First-principles data

[GFN1-xTB (tight binding)] NiCo₃Si₈ (Pm-3m, no. 221), (110) plane strained biaxially by -3%: energy relative to the unstrained cell = 17.97 meV/atom, mean in-plane stress, positive in tension = -7.541 GPa
[PW91] Sb₂FeAlO₆ (C2/m, no. 12) (remark: doubtful): largest spin moment on one atom = 3.273 μB
[PET-MAD-S 1.6 (machine-learned potential)] Zr3Ti3C2N4 (Cm), +3% uniaxial strain along [010]: energy relative to the unstrained cell = 10.78 meV/atom, uniaxial stress, positive in tension = 10.39 GPa
[PBEsol] Ga4N3As (Pmm2) (remark: doubtful: it includes the strain energy of another functional's geometry): formation energy = -0.27 eV per atom
[GW (G0W0 from PBEsol)] SnCaO₃ (Pm-3m, no. 221), using the PbSnO₃ cell parameters: theoretical smallest direct gap = 3.113 eV
[RPBE] SiGeO₄ (P2₁, no. 4): theoretical band gap = 4.39 eV
[LDA] SnCuNi (P3m1, no. 156): density of states within about 0.2 eV of the Fermi level = 0.558 states/eV per atom
[PBEsol] Al₇GaAs₈ (C2/m, no. 12), -0.75% uniaxial strain parallel to [100]: longest distance from Al to its first shell of neighbours = 2.973 Å, mean transverse strain = 0.203 %